## otherwise H-passivated 4H-SiC(11-20), reaction H(g) + F* → HF(g) (abstraction by a radical) at a surface Si atom, adjacent C-H group, surface supercell of 1.07 nm²
transition-state theory on rev-vdW-DF2//r2SCAN+rVV10 results
remark: r2SCAN+rVV10 missed its lab check on barriers; a barrierless path may exist; a lower path may exist
log10 of the gas-surface reaction rate in s⁻¹ per free site at a reactant gas pressure of 1 Torr and 1100 °C: 1.7
log10 of the gas-surface reaction rate in s⁻¹ per free site at a reactant gas pressure of 1 Torr and 1350 °C: 2.4
log10 of the gas-surface reaction rate in s⁻¹ per free site at a reactant gas pressure of 1 Torr and 1600 °C: 2.9

## monoclinic hafnium(IV) oxide, Li_i-Y_Hf, charge -1, spin 1/2, about C1 symmetry, nucleus: Y with 7 O at 2.16 to 2.33 Å, part of the defect, 3.51 Å from the atom with the most spin
DD-PBE0 on HSE06 geometries results
remark: this charge is never the stable one
spin density integrated over the atom's Voronoi cell: 0.000 electrons

## Ta2N [P-31m], S trapped at a vacancy of N, the lowest of the inequivalent N sites, S next to 6 Ta, including the vacancy's formation, S taken from H2S with release of H2, removed N referred to the pure element
PBEsol on rescaled r2SCAN geometries results
remark: not checked against measurements
energy of solution ΔE_sol (ZPE not included): 3.62 eV
heat of solution with the ZPE correction calculated in r2SCAN: 3.57 eV

## amorphous oxide with a metal composition of In:Ga:Zn = 3:1:2, O atom (bonded to 2 In and 2 Zn; 3.01 Å from the defect) at an O vacancy holding one H (charge +1; as H on metal; the missing O was bonded to 3 In and 1 Ga; nearest metals Ga at 1.9 Å, In at 2.2 Å, In at 2.3 Å, In at 2.7 Å and Zn at 3.0 Å)
r²SCAN results
remark: not checked against measurements; a learned potential made the glass; without the cell's charged background, about 0.2 eV higher per unit of positive charge; with the core hole its sign may differ
initial-state contribution to the O 1s binding energy shift from the average over O atoms in the defect-free film: -0.44 eV
initial-state contribution to the O 1s binding energy shift, referenced to the same atom with no defect present: 0.04 eV

## a shorted capacitor of wurtzite ZnO (0001) between Zr(0001) electrodes, 8 cation planes thick, hcp Zr strained to fit the film, single domain
RPBE on r2SCAN+rVV10 geometries results
remark: the same calculation in HSE06 missed its lab check; an interface reacted; sensitive to the k-mesh; a band edge is near the Fermi level in r2SCAN+rVV10, so carriers may spill into the film
electron Schottky barrier height with polarization pointing away from the interface: -0.29 eV
φBn at the interface where P points from the film into the electrode: -0.36 eV
hole SBH at the interface on the tail side of the polarization vector: 1.21 eV
hole barrier height for polarization directed toward the interface: 1.28 eV

## orthorhombic antipolar Hf0.75Zr0.25O2 (space group No. 61, Pbca) containing uncompensated oxygen vacancies on 6.25% of the O sublattice, no applied stress, one SQS realization with cell contents Hf24Zr8O60
r2SCAN+rVV10 results
remark: not checked against measurements
energy above the polar orthorhombic phase (Pca2_1): -19.2 meV per formula unit

## near-interface Si vacancy in Si4O5N2/Si(001), Si side of interface 1, 7.7 Å in, site bound to 4 Si
HSE results
remark: one site in one model; a broken-symmetry spin state
total spin magnetisation in charge state 0: 0.00 μB
shortest Si–Si internuclear distance across the vacancy with defect charge q = 0: 2.77 Å
largest Hirshfeld-projected spin on any one atom, an Si atom, charge state 0: -0.45 μB

## Br-adsorbed GaAs(110) (θ = 11.8 Br/nm², initially adsorbate-free surface), removal of one surface atom as AsBr3(g), 1.35 nm² surface cell
HSE06//r2SCAN+rVV10 results
remark: not checked against measurements; a rebuilt layer, which a real surface needn't reach; an upper bound
energy required for removal at the least strongly held site found, any ligands being taken from the surface: 0.95 eV

## CuCl(110) surface, ligand transfer Cl* + HI → I* + HCl, which hands I to a top Cu atom (originally bonded to 3 Cl), 1.60 nm² surface cell
ωB97M-V//r2SCAN+rVV10 results
remark: r2SCAN+rVV10 missed its lab check on barriers; a lower path may exist; includes a rearrangement after desorption; the whole slab distorted, so it may not be the real surface
overall barrier including desorption (largest rise from any state to a later one): 0.45 eV

## regular Al–O bond, near-interface, Al2O3 on Ge(001), 0.9 Å into the amorphous Al2O3 from interface 1, the upper (001) face of Ge against Al2O3, total charge 0, reaction: Al-O + HF → Al-F + H-O
HISS results
remark: one path at one site in one model; a route with other bond changes is lower; not checked against measurements
transition-state energy relative to the isolated neutral site and gas-phase HF: 0.76 eV

## hydroxylated (001) face of anatase-phase TiO2 bearing 4.7 terminal OH groups per square nanometer, surface O atom (bonded to H and Ti, and to C of the adsorbate; donating an H bond to O; 0.3 Å above the adsorbate-free surface's top heavy atom) beside intact adsorbed butanal, at a coverage of 0.78/nm²
r2SCAN ΔSCF on r2SCAN+rVV10 geometries results
remark: the real surface's full reconstruction is left out; at best metastable, as a reacted form is lower; a bond of the surface opens
O 1s core-level binding energy (CLBE, from the surface's pre-adsorption vacuum level, aligned to one measured peak): 539.00 eV
EB(O 1s) − EB(substrate O 1s): 3.35 eV
O 1s initial-state shift vs. the substrate line: 1.63 eV
final-state component of the O 1s CLS (referenced to the substrate line): 1.72 eV

## isolated Mg adatom on W(211)
r2SCAN+rVV10 results
remark: this method missed its lab check on barriers; the program warned about an electronic state; the slab's magnetism may be an artefact
Ea for hopping along the fast-diffusion direction: 0.243 eV
activation energy for surface diffusion by hopping, second-lowest-barrier direction: 1.143 eV

## NbBr5 adsorbed on Si-terminated NbSi2(10-12) precovered with 5.2 I per nm², 1.53 nm² cell
r2SCAN+rVV10//rev-vdW-DF2 results
remark: the same calculation in rev-vdW-DF2 missed its lab check on clean surfaces; an adsorbed state may be short-lived
adsorption energy (negative values indicate binding): -1.00 eV

## amorphous oxide of In and Ga in the atomic ratio 1:5, Ga atom (bonded to 4 O; 2.81 Å from the defect) at interstitial H (charge -1; as H on metal; nearest metals In at 1.8 Å, In at 2.0 Å, Ga at 2.8 Å, Ga at 2.8 Å and In at 3.2 Å)
r²SCAN results
remark: such values missed their lab check; a learned potential made the glass; usually not the lowest form at this charge; includes a lasting rearrangement of the glass
⁷¹Ga QCC (C_Q): -18.3 MHz
quadrupolar asymmetry: 0.48

## RuSi [Pm-3m], free-standing 1.44 nm thick (110) film, 7 atomic layers
PBEsol + non-self-consistent spin-orbit coupling on rescaled r2SCAN geometries results
electronic density of states at the Fermi energy, N(EF): 0.271 states/(eV atom)

## pristine Cu2O (111) facet, Cl atom (in Cl2HSi; bonded to Si) of reacted SiHCl3 (split into Cl2HSi (on Cu and O) and Cl (on Cu)), at a coverage of 0.81/nm²
r2SCAN on r2SCAN+rVV10 geometries results
remark: another termination may be more stable; the surface is metastable, as it has a lower form; includes a rearrangement of the slab; other products may be lower
ground-state QTAIM charge of Cl: -0.73 e

## LiF(100) surface, ligand transfer F* + SiH2Cl2 → Cl* + SiH2FCl, which hands Cl to a top Li atom (originally bonded to 5 F), 1.18 nm² surface cell
r2SCAN+rVV10 results
remark: the saddle may be that of another motion
TS Bader partial charge on the reacting Li atom: 0.91 e
TS Bader partial charge on the reacting F atom: -0.91 e
TS Bader partial charge on the reacting Si atom: 2.98 e
TS Bader partial charge on the reacting Cl atom: -0.80 e

## the gas-phase dissociative ionization e⁻ + Hf(NMe2)3(OiPr) → Hf(NMe2)2(OiPr) + NMe2⁺ (rearranged) + 2 e⁻
r2SCAN-D4//ωB97X-D3(BJ) results
remark: not checked against measurements
thermochemical threshold Eth(0 K): 9.81 eV

## amorphous oxide of In and Ga in the atomic ratio 1:2, In atom (bonded to 5 O; 3.81 Å from the defect) at an O vacancy with one H 3.6 Å away (charge -1; as H on metal; the missing O was bonded to 1 In and 2 Ga; the metals nearest to the vacant site are In at 1.5 Å, Ga at 1.7 Å, In at 2.5 Å, Ga at 3.0 Å and Ga at 3.3 Å)
LAK on r2SCAN geometries results
remark: such values missed their lab check, which had only other elements; a learned potential made the glass; metals trap two of the electrons, and in HSE06 such forms are almost never as stable as charge +1; the sign means little, as η is near 1
indium-115 quadrupolar coupling C_Q: -173 MHz

## C_O with added H near the a-Al2O3/a-InGa3Zn2O8 interface, depth in a-InGa3Zn2O8 = 5.9 Å, relative to interface 1
HISS results
remark: one site in one model; one charge is only metastable; the passivant doesn't stay bonded at the defect; includes a wider rearrangement of the stack; an unsure charge correction; the same calculation in HSE06 missed its lab check
+5/+4 CTL referenced to the VBM of amorphous InGa3Zn2O8: 6.77 eV

## bare Ir(111), band of the C-H stretch of CH3 bonded to N (the higher in wavenumber of 2 such; 2 modes per cell) at the reacting site after the step SiMe3* → SiMe2* + Me* (earlier: SiMe3(NMe2) dissociates at its bond to NMe2), 1.0 nm² cell
r2SCAN+rVV10 results
remark: such values missed their lab check in r2SCAN+rVV10; the product may have lower forms
harmonic band position averaged over modes with intensities as weights: 3010 1/cm
anharmonic wavenumber ν̃_anh (Morse approximation): 2844 1/cm
vibrational wavenumber in the harmonic approximation with hydrogen exchanged for deuterium: 2204 1/cm

## HfZrO4 [Pc], La on Zr's site next to Ta on Hf's site, polar orthorhombic phase, Hf and Zr in alternate (001) planes, charge -1, spin 1/2, about C1 symmetry, nucleus: O with 1 Ta at 2.05 Å, 1 Zr at 2.15 Å and 1 Hf at 2.17 Å, 2.05 Å from the atom with the most spin
r2SCAN on HSE06 geometries results
CQ(¹⁷O): 2.42 MHz
spin density integrated over the atom's Voronoi cell: 0.038 electrons

## LaF3(0001) surface, ligand transfer F* + GaCl3 → Cl* + GaFCl2, which hands Cl to a top La atom (originally bonded to 9 F), 1.33 nm² surface cell
ωB97M-V//r2SCAN+rVV10 results
remark: r2SCAN+rVV10 missed its lab check on barriers; a higher saddle may lie on the way; a lower path may exist
intrinsic barrier from the adsorbed state: 1.08 eV
TS energy relative to separated reactants: -0.67 eV
reverse activation barrier relative to the adsorbed products: 0.32 eV

## amorphous HfO2 film on a monolayer of WSe2, Se atom (bonded to 3 W at 2.52 to 2.53 Å; 3.0 Å from the defect's centre; 1.5 Å into the monolayer WSe2 from the interface) at an O dangling bond (backed by one Hf) (charge -1; 1.0 Å into the amorphous HfO2 from the interface) in a stack
HSE06 on HSE06+D3(BJ) geometries results
remark: one small model of the interface
ground-state IAO charge of Se: -0.06 e

## Co occupying Ru sites at the coincidence-lattice interface of RuAl(110) against Ta-terminated TaN(0001) (WC structure), 1 solute per 1.51 nm², 6:10 surface unit cell match, twist angle 24.7°, TaN strain 1.6% and -0.5%
GGA-PBEsol results
remark: not checked against measurements; an idealized interface, with no sites tried inside the TaN
lowest segregation energy, referenced to a substitutional site in bulk RuAl (negative values favour segregation): -0.05 eV

## the reaction HfCp2* → Hf(cyclo[CCHCHCHCH])(Cp)* + H* on Si-terminated HfSi(210) (axes b < c < a)
rev-vdW-DF2 results
remark: this method missed its lab check
Ea from the adsorbed reactant: 0.44 eV

## amorphous oxide with a metal composition of In:Ga:Zn = 2:3:1, O atom (bonded to 1 In and 2 Ga; 3.01 Å from the defect) at an O vacancy (charge +2; the missing O was bonded to 1 In, 2 Ga and 1 Zn; nearest metals Zn at 2.2 Å, Ga at 2.3 Å, Ga at 2.3 Å, In at 2.5 Å and Ga at 3.3 Å)
r²SCAN results
remark: such values missed their lab check; a learned potential made the glass; includes a lasting rearrangement of the glass
¹⁷O quadrupole coupling constant (C_Q): 5.84 MHz
quadrupolar asymmetry: 0.50

## reaction Al(EtCp)Cl2* → Al(EtCp)Cl* + Cl* on Al/Ru-terminated RuAl(110)
harmonic transition-state theory on rev-vdW-DF2 results
remark: this method missed its lab check on barriers; an adsorbate's ring lies on the surface, and has nearly left its metal
log₁₀ of the forward rate constant kf (s⁻¹) at 200 °C: 8.5
log₁₀ of the forward rate constant kf (s⁻¹) at 300 °C: 9.2
log₁₀ of the forward rate constant kf (s⁻¹) at 400 °C: 9.7
log10 of the reverse rate coefficient in s⁻¹ per surface site at 300 °C, for unit coverages of the reacting species: 9.9

## molybdenum (110) (clean starting surface, added fluorine coverage 4.8 nm⁻²), recoil ejection of Mo from the surface, Mo kicked along the outward surface normal, bonded to the surface by 10 Mo-Mo and 2 Mo-F bonds, 1.37 Å beneath the topmost atom, 0.84 nm² supercell, T = 0 K
r2SCAN+rVV10 on r2SCAN geometries results
remark: the same calculation in r2SCAN missed its lab check on differences between elements' cohesive energies
energy cost of removing a neutral molybdenum atom with all atomic positions fixed: 7.47 eV

## bare tetragonal SrTiO3(001), TiO2-ended, ordered monolayer of the phosphonic acid C4H11O3P (R-PO(OH)2 → RPO3H* + H*, R = butyl, H* on a surface anion), 4.95 molecules/nm², 3 per cell
rev-vdW-DF2 results
remark: this kind of calculation missed its lab check; such changes were mostly too negative; a proton has passed between the heads, so the equation gives their average form
work function change upon coating (vacuum level shift, no band bending): -0.83 eV

## wurtzite zinc monoxide [P6_3mc], Ga_Zn-Cu_Zn, charge 0, atom: Ga with 4 O at 1.83 to 1.89 Å, part of the defect
r²SCAN results
Ga Bader charge q (ground state): 1.85 e

## thermal ALD of TiSi2 on Si/Ti-terminated C54-TiSi2(131) (axes a < b < c) from Ti(CH3CH(CH3)O)4, then SiCl4, then H2, doses: 10 Pa for 2 s then 100 Pa for 10 s then 100 Pa for 10 s, with 5 s purges
a mean-field microkinetic model on rev-vdW-DF2 (worse than guessing on published processes) results
remark: this model missed its lab check; growth from the precursor alone may be false; the model has no sink for the precursor's carbon, so any that stays limits growth; saturation is unsure, as dense layers rebuild the surface; no growth of TiSi2, with solid SiO2 favoured; that may be false, as this functional puts deposition too far uphill
net Si atom uptake per ALD cycle at 300 °C: 0.00 atoms/nm²
net Ti atom uptake per ALD cycle at 300 °C: 0.00 atoms/nm²
net Si atom uptake per ALD cycle at 400 °C: 0.00 atoms/nm²
net Ti atom uptake per ALD cycle at 400 °C: 0.00 atoms/nm²